Calculated properties

Q: What does HSE06 hybrid DFT give for chalcopyrite MgSnP$_{2}$?
A: The formation energy of the most stable exchange antisite pair is 0.99 eV.

Q: What does r2SCAN meta-GGA give for NbNi$_{12}$Ga$_{3}$ in P4/mmm?
A: The formation energy of the most stable exchange antisite pair is 0.10 eV.

Task: estimate the r2SCAN meta-GGA result for FeCuAl in P4/nmm.
Answer: formation energy of the most stable exchange antisite pair 0.39 eV

Task: estimate the r2SCAN meta-GGA result for BaZnOTe in P6$_{3}$mc.
Answer: formation energy of the most stable exchange antisite pair 3.62 eV

Task: estimate the r2SCAN+rVV10 result for YBiTe$_{3}$ in R3m.
Answer: formation energy of the most stable exchange antisite pair 0.05 eV

Task: estimate the r2SCAN+rVV10 result for RuAsTe in P21/c.
Answer: formation energy of the most stable exchange antisite pair 0.60 eV

Q: What does r2SCAN meta-GGA give for Cu$_{2}$GeTeS$_{2}$ in Cc (elements: metals)?
A: The formation energy of the most stable exchange antisite pair is 1.17 eV.

Task: estimate the r2SCAN meta-GGA result for W2Si in I4/mcm.
Answer: formation energy of the most stable exchange antisite pair 3.99 eV

Q: What does r2SCAN meta-GGA give for Ag$_{4}$TeO$_{5}$ in C2/c?
A: The formation energy of the most stable exchange antisite pair is 2.36 eV.

Task: estimate the HSE06 hybrid DFT result for Cu2CdSiTeSe3 in Cm.
Answer: formation energy of the most stable exchange antisite pair 0.34 eV

Task: estimate the r2SCAN meta-GGA result for ThCo$_{2}$Sn$_{2}$ in P4/nmm (remark: another defect is cheaper).
Answer: formation energy of the most stable exchange antisite pair 1.09 eV

Task: estimate the r2SCAN meta-GGA result for BaCaSn in Pnma.
Answer: formation energy of the most stable exchange antisite pair 0.69 eV

Task: estimate the r2SCAN meta-GGA result for ZrMn$_{6}$Sn$_{6}$ in P6/mmm.
Answer: formation energy of the most stable exchange antisite pair 1.60 eV

Q: What does r2SCAN+rVV10 give for LaAu$_{3}$Si$_{2}$ in C2/m?
A: The formation energy of the most stable exchange antisite pair is 0.79 eV.

Q: What does HSE06 hybrid DFT give for Hg2GeSiP4 in I-4?
A: The formation energy of the most stable exchange antisite pair is 0.03 eV.

Task: estimate the r2SCAN meta-GGA result for Ti5Nb2Mo5 in C2/m.
Answer: formation energy of the most stable exchange antisite pair 0.10 eV

Q: What does r2SCAN meta-GGA give for BaAg$_{3}$Al$_{2}$ in Cmcm (elements: metals)?
A: The formation energy of the most stable exchange antisite pair is 0.30 eV.

Q: What does r2SCAN meta-GGA give for Y2MnOs3 in P63/mmc?
A: The formation energy of the most stable exchange antisite pair is -0.16 eV.

Q: What does r2SCAN meta-GGA give for MnFe$_{3}$Al$_{4}$ in P4/mmm?
A: The formation energy of the most stable exchange antisite pair is -0.28 eV.

Q: What does r2SCAN meta-GGA give for Ag$_{2}$MgSiS$_{4}$ in I$\bar{4}$2m?
A: The formation energy of the most stable exchange antisite pair is 0.26 eV.

Q: What does r2SCAN meta-GGA give for Sc$_{8}$ReAu$_{2}$ in C2/m?
A: The formation energy of the most stable exchange antisite pair is 0.70 eV.

Q: What does r2SCAN meta-GGA give for UFeZn$_{2}$ in P2$_{1}$/m?
A: The formation energy of the most stable exchange antisite pair is 1.61 eV.

Q: What does r2SCAN meta-GGA give for Hf$_{3}$PdN in Cmcm (elements: metals)?
A: The formation energy of the most stable exchange antisite pair is 3.83 eV.

Q: What does r2SCAN meta-GGA give for ε-Fe$_{3}$Ge (elements: metals)?
A: The formation energy of the most stable exchange antisite pair is 1.65 eV.

Q: What does DFT (PBEsol) give for ZrNi$_{4}$In in F$\bar{4}$3m (elements: metals)?
A: The formation energy of the most stable exchange antisite pair is 1.06 eV.

Q: What does r2SCAN meta-GGA give for MnCo$_{5}$Al$_{4}$ in P4/mmm?
A: The formation energy of the most stable exchange antisite pair is 0.02 eV.

Q: What does r2SCAN+rVV10 give for hexagonal LiZnSb in P63mc (remark: another defect is cheaper)?
A: The formation energy of the most stable exchange antisite pair is 1.29 eV.

Task: estimate the r2SCAN+rVV10 result for InSbSe in Pbam (elements: metals).
Answer: formation energy of the most stable exchange antisite pair 1.63 eV

Task: estimate the r2SCAN meta-GGA result for Co21Al2B6 in Fm-3m.
Answer: formation energy of the most stable exchange antisite pair -0.03 eV

Task: estimate the r2SCAN meta-GGA result for YCu$_{2}$ in Imma (remark: another defect is cheaper).
Answer: formation energy of the most stable exchange antisite pair 2.86 eV

Task: estimate the r2SCAN meta-GGA result for Ag$_{2}$BeSnS$_{4}$ in I$\bar{4}$2m.
Answer: formation energy of the most stable exchange antisite pair 0.84 eV

Q: What does r2SCAN meta-GGA give for LiMg$_{6}$GaO$_{8}$ in Fm$\bar{3}$m (elements: metals)?
A: The formation energy of the most stable exchange antisite pair is 0.42 eV.